Calculated properties

With r2SCAN+rVV10, we obtain for the reaction Hf(HCOO)3* + F* + HCOOH(g) → Hf(HCOO)4* + HF(g) at a top Hf atom (originally bonded to 6 F) on HfOF2 in the amorphous phase (in-plane supercell area: 1.39 nm2) (remark: not checked against measurements; one site of one small amorphous model) a reaction energy ΔE for taking up the ligand of -0.02 eV. Calculations on the reaction Ga(CF3COO)2* + F* + CF3COOH(g) → Ga(CF3COO)3* + HF(g) at a top Ga atom (originally bonded to 3 F and 2 O) on fluorinated β-Ga2O3(010), with 11.6 F per nm² (1.37 nm² cell) with ωB97M-V//r2SCAN+rVV10 (remark: not checked against measurements; a state may be metastable; the surface is metastable, as it has a lower form) yield a reaction energy ΔE for taking up the ligand of 0.23 eV. With ωB97M-V//r2SCAN+rVV10, we obtain for the reaction Cu* + Cl* + H2O(g) → Cu(OH)* + HCl(g) at a top Cu atom (originally bonded to 3 Cl) on CuCl (110) surface (in-plane supercell area: 1.60 nm2) (remark: not checked against measurements; the whole slab distorted, so it may not be the real surface) a reaction energy ΔE for taking up the ligand of 1.13 eV. With r2SCAN+rVV10, we obtain for the reaction Hf(acac)2* + F* + Sn(acac)2(g) → Hf(acac)3* + SnF(acac)(g) at a top Hf atom (originally bonded to 6 F; already out on the surface, 6.3 Å from its lattice site) on m-HfO2(-111) fluorinated to 18.3 F per nm² (on a reconstructed surface, cell area 1.31 nm²) (remark: not checked against measurements; crowded by its periodic images; the surface has many rebuilt forms, and lower ones may exist; the surface is metastable, as it has a lower form) a reaction energy ΔE for taking up the ligand of -0.29 eV. Calculations on the reaction Ba* + F* + SiH4(g) → BaH* + SiH3F(g) at a top Ba atom (originally bonded to 7 F) on BaF2(111) (1.48 nm² cell) with ωB97M-V//r2SCAN+rVV10 (remark: not checked against measurements) yield a reaction energy ΔE for taking up the ligand of 1.28 eV. Calculations on the reaction Mg(CH3COO)* + F* + CH3COOH(g) → Mg(CH3COO)2* + HF(g) at a top Mg atom (originally bonded to 5 F) on MgF2(110) (1.58 nm² cell) with RPBE//r2SCAN+rVV10 (remark: not checked against measurements; a state may be metastable) yield a reaction energy ΔE for taking up the ligand of 0.94 eV. Calculations on the reaction Al* + F* + Hhfac(g) → Al(hfac)* + HF(g) at a top Al atom (originally bonded to 3 F and 3 O) on fluorinated α-Al2O3(0001), with 10.2 F per nm² (in a rebuilt form of the surface, 1.37 nm² cell) with RPBE//r2SCAN+rVV10 (remark: not checked against measurements; the surface has many rebuilt forms, and lower ones may exist) yield a reaction energy ΔE for taking up the ligand of 0.04 eV. With HSE06-D3(BJ)//r2SCAN+rVV10, we obtain for the reaction Zr* + PEt3(g) → Zr(PEt3)* at a top Zr atom (originally bonded to 6 F) on β-ZrF4 (100) facet (in-plane supercell area: 1.54 nm2) (remark: not checked against measurements) a reaction energy ΔE for taking up the ligand of -1.89 eV. With RPBE//r2SCAN+rVV10, we obtain for the reaction Zr(tfac)3* + F* + Htfac(g) → Zr(tfac)4* + HF(g) (tfac = trifluoroacetylacetonate) at a top Zr atom (originally bonded to 6 F) on β-ZrF4 (100) facet (in-plane supercell area: 1.54 nm2) (remark: not checked against measurements; a state may be metastable; crowded by its periodic images) a reaction energy ΔE for taking up the ligand of 1.57 eV. Calculations on the reaction Pb* + CO(g) → Pb(CO)* at a top Pb atom (originally bonded to 7 F) on β-PbF2 (111) facet (in-plane supercell area: 1.35 nm2) with r2SCAN+rVV10 (remark: not checked against measurements; a state may be metastable) yield a reaction energy ΔE for taking up the ligand of 1.07 eV. With HSE06-D3(BJ)//r2SCAN+rVV10, we obtain for the reaction Zn* + SMe2(g) → Zn(SMe2)* at a top Zn atom (originally bonded to 4 Cl) on delta-ZnCl2 (100) (in-plane supercell area: 1.82 nm2) (remark: not checked against measurements) a reaction energy ΔE for taking up the ligand of -0.74 eV. Calculations on the reaction Al(tfac)2* + F* + Htfac(g) → Al(tfac)3* + HF(g) (tfac = trifluoroacetylacetonate) at a top Al atom (originally bonded to 6 F) on 6-fold site of α-AlF3(01-12) (in-plane supercell area: 1.92 nm2) with HSE06-D3(BJ)//r2SCAN+rVV10 (remark: not checked against measurements; a state may be metastable) yield a reaction energy ΔE for taking up the ligand of 1.59 eV. Calculations on the reaction In(tfac)2* + F* + Htfac(g) → In(tfac)3* + HF(g) (tfac = trifluoroacetylacetonate) at a top In atom (originally bonded to 3 O and 3 F) on fluorinated bixbyite In2O3(111) with 3.4 F/nm² (in-plane supercell area: 1.78 nm2) with RPBE//r2SCAN+rVV10 (remark: not checked against measurements; a state may be metastable) yield a reaction energy ΔE for taking up the ligand of 1.91 eV. Calculations on the reaction La* + NMe3(g) → La(NMe3)* at a top La atom (originally bonded to 8 Cl) on LaCl3(10-10) (1.96 nm² cell) with r2SCAN+rVV10 (remark: not checked against measurements) yield a reaction energy ΔE for taking up the ligand of -1.00 eV. With HSE06-D3(BJ)//r2SCAN+rVV10, we obtain for the reaction Cr* + F* + Al(CH3)3(g) → Cr(CH3)* + AlF(CH3)2(g) at a top Cr atom (originally bonded to 5 F) on CrF3(01-12) at its fivefold site (1.27 nm² cell) (remark: not checked against measurements) a reaction energy ΔE for taking up the ligand of -0.13 eV. Calculations on the reaction Ti(tfac)2* + Htfac(g) → Ti(tfac)3* + H* (on O) (tfac = trifluoroacetylacetonate) at a top Ti atom (originally bonded to 5 O) on bare anatase TiO2(101) (1.55 nm² cell) with rev-vdW-DF2//r2SCAN+rVV10 (remark: not checked against measurements; a state may be metastable; crowded by its periodic images) yield a reaction energy ΔE for taking up the ligand of -0.66 eV.